Simulation summary

When the reaction Si-H* + InMe3 → Si-InMe2* + CH4 (ligand exchange on a hydrogen-ended surface) on H-terminated Si(110) (one H per surface Si atom) (periodic cell with a 1.25 nm² cross section) is calculated with HSE06-D3(BJ)//r2SCAN+rVV10 (remark: its k-points omit Γ, so the gap may be too wide), the theoretical energy gap of the unreacted thin slab including surface states is 2.51 eV, the vacuum-aligned highest occupied eigenvalue of the initial slab is -5.54 eV, the energy of the slab's lowest unoccupied state relative to the vacuum level before reaction is -3.03 eV, the theoretical thin-slab band gap with surface states for the activated complex is 2.41 eV, the theoretical E$_{gap}$ (thin slab, incl. surface states, after reaction, any gas product removed) is 2.46 eV and the slab HOMO energy vs. vacuum after reaction (any gas-phase product removed) is -5.42 eV.

We ran HSE06-D3(BJ)//r2SCAN+rVV10 on the reaction O-Ta(NMe2)4* → O-Ta(NMe2)2(NMeCH2)* + HNMe2 (hydrogen transfer between ligands; following O-H* + Ta(NMe2)5 → O-Ta(NMe2)4* + HNMe2; the grafted Ta is bonded to one O of the surface) on α-cristobalite SiO$_{2}$(101) surface with 4.9 single silanol groups/nm² (periodic cell with a 1.63 nm² cross section) and found that its theoretical energy gap of the unreacted thin slab including surface states is 4.72 eV, its vacuum-aligned highest occupied eigenvalue of the initial slab is -5.68 eV, its energy of the slab's lowest unoccupied state relative to the vacuum level before reaction is -0.96 eV, its theoretical thin-slab band gap with surface states for the activated complex is 4.10 eV, its theoretical E$_{gap}$ (thin slab, incl. surface states, after reaction, any gas product removed) is 4.98 eV and its slab HOMO energy vs. vacuum after reaction (any gas-phase product removed) is -5.92 eV.

We ran HSE06-D3(BJ)//r2SCAN+rVV10 on the etch step H(g) → H (on the site's neighbour Si), with the surface's Si-Si parted (the first reaction of H• near the Si-Si back bond of (*Ge)(*GeF)(*Si)SiF) on dimerized Si$_{0.5}$Ge$_{0.5}$(100)-(2×1) with all dimer atoms singly capped by fluorine (near the site: one Si that starts bonded to Si at 2.35, Si at 2.36, Si at 2.37 and Ge at 2.40 Å, 1.22 nm² cell) (remark: its k-points omit Γ, so the gap may be too wide; one random arrangement of the alloy) and found that its theoretical E$_{gap}$ (thin slab, incl. surface states, before reaction) is 1.82 eV, its pre-reaction highest occupied energy level of the slab with respect to vacuum is -7.38 eV, its slab LUMO energy vs. vacuum before the reaction step is -5.55 eV and its theoretical thin-slab band gap including surface states with the products adsorbed is 1.08 eV.